Simulation summary

compound & space group & system & method & remark & result \\
\hline
aqueous conversion of [Ni(H3SiO4)(OH)(H2O)4] (octahedral, triplet, ligand bound by 1 O, protonated at O ×3) to [Ni(H3SiO4)(OH)(H2O)3] (square pyramidal, triplet, ligand bound by 1 O, protonated at O ×3) & - & balanced by liquid water; ligand, in any protonation state: silicate & LC-ωPBE-D3(BJ)/SMD//B3LYP-D4 with no outer waters & not checked against measurements & standard Gibbs energy change at 25 °C 14.4 kJ/mol \\
α-cristobalite SiO2(101) with 4.9 single silanols per nm² & - & C atom (in a molecule with no bond to the surface; bonded to 2 C and S) of intact adsorbed PhSH, coverage 0.61 per nm² & r2SCAN+rVV10 & - & bond length C-C 1.40 Å; bond length C-S 1.76 Å; height above the adsorbate-free surface's top heavy atom 2.1 Å \\
titanium substituted for one ruthenium atom 4.2 Å beneath the CsCl-type RuSi(110) surface terminated by both ruthenium and silicon & - & - & BEEF-vdW on rescaled rev-vdW-DF2 geometries & the same calculation in rev-vdW-DF2 missed its lab check on pure metals & substitution energy (Ti taken from solid Ti, Ru returned to solid Ru) 1.04 eV \\
YZn$_{12}$ & I4/mmm, #139 & at the r2SCAN equilibrium geometry & LAK & - & mean Fermi velocity 11.2 ×10⁵ m/s \\
two-atom system of uncharged Mg and Pb in free space & - & unrestricted formalism, lowest electronic state obtained & scalar-relativistic r2SCAN & - & net number of unpaired spins (2.4 Å apart) 2; net number of unpaired spins (2.6 Å apart) 2 \\
anatase TiO$_2$ with 1 Ti replaced by Si in a supercell of 8 formula units & - & equilibrium P$\bar{4}$2m lattice, parent anatase cell axes ordered so that a ≤ b & PBEsol on r2SCAN+rVV10 geometries & not checked against measurements & mean Born effective charge of O along a -3.04 e; mean Born effective charge of O along b -3.04 e; mean Born effective charge of O along c -2.71 e \\
zinc blende GaAs & F$\bar{4}$3m, #216 & pair made of N on the As site and a vacancy on the Ga sublattice, charge -2, spin 1/2, about C1 symmetry, nucleus: Ga with 4 As at 2.44 to 2.47 Å, 2.44 Å from the atom with the most spin & r2SCAN on HSE06 geometries & the isotropic part lacks core polarization; in a test radical the isotropic part was over 25% off the all-electron value & isotropic ⁶⁹Ga hyperfine coupling a -27.4 MHz; axial ⁶⁹Ga hyperfine coupling b (A∥ = a + 2b) 1.90 MHz \\
gas-phase dissociation SiEt⁺ → Si + C2H5⁺ & - & - & ωB97M-V//ωB97X-D3(BJ) & not checked against measurements & dissociation energy at 0 K 4.26 eV \\
PtAl$_2$ & Fm$\bar{3}$m, #225 & Cl at an interstitial site, ground-state site, Cl source: HCl, by-product: H$_2$ & r2SCAN+rVV10 on rescaled r2SCAN geometries & not checked against measurements; a lower, broken-up form of the interstitial isn't counted & solution energy (without zero-point energy) 3.15 eV; solution energy (with zero-point energy from r2SCAN) 3.13 eV \\
a-Ta$_2$O$_5$ (4.7 OH/nm²) & - & reaction [C2H5O]* + MoO2Cl2 → Cl* + [C2H5O]MoO2Cl at a full inhibitor layer of ethanol (bound by EtOH + OH* → C2H5O* + H2O; 4.7 per nm²), A = 1.27 nm², P = 10 Pa & transition-state theory on ωB97M-V//r2SCAN+rVV10 & not checked against measurements; from a constrained structure, not a true saddle; one patch of a glass that a learned potential made; the adsorbed product is only the whole precursor, with a bridging ligand; the products lie above the transition state; the slab has a lower form; with estimated vibrations & log10 of the net rate per site in s⁻¹, ignoring competing reactions (250 °C) 3.4; log10 of the net rate per site in s⁻¹, ignoring competing reactions (400 °C) 3.0; log10 of the net rate per site in s⁻¹, ignoring competing reactions (550 °C) 2.3 \\
amorphous indium gallium zinc oxide with an atomic ratio of In:Ga:Zn = 2:2:1 & - & O atom (of a hydroxyl; neighbours In at 2.20 Å (which has 5 O), In at 2.32 Å (4 O), In at 2.33 Å (6 O); H at 1.021 Å; 1.02 Å from the defect) at interstitial H (charge -1; as a hydroxyl; nearest metals In at 2.5 Å, In at 2.7 Å, Ga at 2.8 Å, In at 2.8 Å and In at 2.9 Å) & r²SCAN & not checked against measurements; a learned potential made the glass; metals trap two of the electrons, and in HSE06 such forms are almost never as stable as charge +1; without the cell's charged background, about 0.2 eV higher per unit of positive charge; with the core hole its sign may differ & initial-state O 1s binding-energy shift (relative to its element's mean in the defect-free film) 0.52 eV; initial-state O 1s binding-energy shift (relative to the same atom without the defect) 0.08 eV \\
cubic In$_2$O$_3$ & - & pair made of N on the O site and Si on the In site, charge +3, spin 1/2, on the In site with 6 O at a mean 2.19 Å, about C1 symmetry, nucleus: O with 1 N at 1.36 Å and 2 In at 2.31 to 2.35 Å, 1.36 Å from the atom with the most spin & PBEsol on HSE06 geometries & - & isotropic ¹⁷O hyperfine coupling a -10.9 MHz; axial ¹⁷O hyperfine coupling b (A∥ = a + 2b) -35.6 MHz; quadrupole coupling eQVzz/h of ¹⁷O -10.5 MHz; net spin on the atom (in its Voronoi cell) 0.214 electrons \\
InGaZnO$_4$ in a low-density amorphous state at 5.53 g/cm³ & - & O atom (bonded to 1 In and 2 Ga; 3.44 Å from the defect) at an O vacancy (charge 0; the missing O was bonded to 2 In, 1 Ga and 1 Zn; nearest metals Zn at 1.5 Å, Ga at 1.6 Å, In at 2.3 Å, In at 2.6 Å and Zn at 3.8 Å) & r²SCAN & not checked against measurements; a learned potential made the glass; with the core hole its sign may differ & initial-state O 1s binding-energy shift (relative to its element's mean in the defect-free film) 0.28 eV; initial-state O 1s binding-energy shift (relative to the same atom without the defect) -0.09 eV \\
4H-SiC & P63mc & vacancy of C next to a vacancy of Si, 4H polytype, charge -2, on the Si site with 4 C at 1.88 to 1.89 Å and the C site with 4 Si at 1.88 to 1.90 Å, atom: Si with 3 C at 1.88 Å, 1.9 Å from the defect & PBEsol ΔSCF on r2SCAN geometries & such values missed their lab check; the frozen core may make Si's shifts 10 to 20% too large; less sure, as charge may have moved towards the hole & core-level Si 2p binding-energy shift (relative to the same site in the perfect crystal) -0.61 eV; core-level Si 2p binding-energy shift (relative to the mean over Si's sites in the perfect crystal) -0.63 eV \\
interstitial H in amorphous In-Ga-Zn oxide (In:Ga:Zn = 3:2:1) & - & 174-atom sample no. 5, Fermi level at the conduction band minimum, against ½H2 & HISS & a learned potential made the glass; not checked against measurements; includes a lasting rearrangement of the glass & formation energy at the most stable site (charge -1, as a hydroxyl beside two trapped electrons) -0.29 eV \\
bare Co(0001) & - & Cl atom (in AlCl; bonded to Al) of reacted AlCl3 (split into AlCl (on Co) and 2 × Cl (on Co)), coverage 1.19 per nm² & PBEsol ΔSCF on r2SCAN+rVV10 geometries & not checked against measurements; other products may be lower & core-level Cl 2p3/2 binding-energy shift (relative to Cl bonded to Al in gaseous AlCl3, after adding the adsorbate-free surface's work function) -2.44 eV \\
[TiO(C$_2$H$_2$O$_3$)(OH)$_2$]²⁻ dissolved in water & - & distorted trigonal bipyramidal, singlet, ligand bound by 1 alcohol O and 1 carboxyl O; ligand, in any protonation state: glycolate & B3LYP-D4/C-PCM with no outer waters & - & O-H bond length of the most positive H 0.968 Å; zero-point energy 188.2 kJ/mol; coordination number of Ti 5 \\
Y-doped, O-deficient tetragonal Hf$_{0.5}$Zr$_{0.5}$O$_2$ (P42/nmc) with Y on 6.25% of cation sites and compensating vacancies on 1.56% of O sites & - & lattice-matched to the polar phase's (111) plane under +1% biaxial strain, own minimum-energy orientation, cation disorder from a single Hf$_{15}$Zr$_{15}$Y$_2$O$_{63}$ SQS & LDA & not checked against measurements; the tetragonal cell is distorted, and is tetragonal only on average & shortest edge of the pseudocubic cell 5.045 Å; middle edge of the pseudocubic cell 5.061 Å; longest edge of the pseudocubic cell 5.137 Å \\
CH$_2$C(CH$_2$)O adsorbed on the Pt (111) facet & - & - & rev-vdW-DF2 & this method missed its lab check & formation energy (against CH4(g), H2O(g) and H2(g)) 2.65 eV \\
clean W(110) & - & RuO4 adsorbed, surface cell area 1.13 nm² & RPBE//r2SCAN+rVV10 & not checked against measurements; a lower, reacted state exists & molecular adsorption energy (negative if bound) -7.11 eV \\
bare monoclinic HfO2(-111) & - & etch step *Hf + *OH + HF(g) → *Hf-F + H2O(g) (HF turning OH into H2O; once the site has reacted with 1 HF), 1.31 nm² cell & rev-vdW-DF2//r2SCAN+rVV10 & not checked against measurements; no saddle was found; the barrier from the intact adsorbed state is unknown & overall barrier (largest rise from any state to a later one, desorption included) 0.71 eV \\
gaseous InCl3(OMe2) & - & name: trichloro(dimethyl ether)indium & binary-encounter-Bethe (BEB) theory on Hartree-Fock orbitals with an ωB97M-V threshold & not checked against measurements & total electron-impact ionization cross section at 12 eV 0.283 Å²; total electron-impact ionization cross section at 15 eV 2.37 Å²; total electron-impact ionization cross section at 20 eV 6.64 Å²; total electron-impact ionization cross section at 30 eV 12.7 Å²; total electron-impact ionization cross section at 50 eV 18.1 Å²; total electron-impact ionization cross section at 70 eV 19.4 Å² \\
(2×1)-reconstructed Ge(100) surface with each dimer atom capped by a single F & - & etch step (*Ge)2GeF2 + HF(g) → (*Ge)GeF3 + *GeH (HF breaking the Ge-Ge back bond; once the site has reacted with 1 F2), cell area 1.28 nm² & r2SCAN+rVV10 & its k-points omit Γ, so the gap may be too wide & computed gap of the thin slab with its surface states (before the step) 1.36 eV; computed gap of the thin slab with its surface states (at the transition state) 1.20 eV; computed gap of the thin slab with its surface states (with the products adsorbed) 1.45 eV \\
gaseous Ta(SiMe3)Cl4 & - & - & PBE0-D3(BJ) & - & dipole moment 1.60 D; HOMO energy -7.23 eV; computed HOMO-LUMO gap 4.26 eV; zero-point energy 306.9 kJ/mol; standard entropy at 298 K 538 J/(mol K); harmonic wavenumber of the strongest infrared band 857 cm-1 \\